Pb7S6Se (#148), point defect S_Pb (q = 0) (next to 5 S and 1 Se), simulation box of 28 atoms; HSE06 hybrid DFT; mean outward shift of the defect site's first shell of neighbours 0.002 Å; largest shift of a host atom 0.751 Å
Ta4B3Sn (#194), point defect v_B (q = 0) (site 1 of 2), simulation box of 48 atoms; TASK; density of states within about 0.4 eV of the Fermi level 0.277 states/eV per atom
YPdAl (Pnma), (001) surface, 11.5 Å film; GGA-PBEsol; calculated band gap 0.0 eV
BaRh2Zn2 (I4/mmm), La substituting for Ba, 1 in 5; HSE03; density of states within about 0.4 eV of the Fermi level 0.249 states/eV per atom
FeB-type YCu (Pnma), neutral Cu vacancy, 32-atom cell, Cu-rich; GGA-PBEsol; formation energy 1.0 eV
GaIn3SeS3 (#6), point defect Pb_In (next to 1 In and 3 S), 1 out of 12; optPBE-vdW (remark: doubtful: it includes the strain energy of another functional's geometry); substitution energy 1.1 eV
Ga3B5N7As (#160); r2SCAN+D3(BJ); lattice constant a 2.737 Å; lattice constant c 65.71 Å
CaFeB (P4/nmm), neutral Ca interstitial, 24-atom cell, from the pure elements; HSE06 hybrid DFT (remark: doubtful: it includes the strain energy of another functional's geometry); formation energy 3.5 eV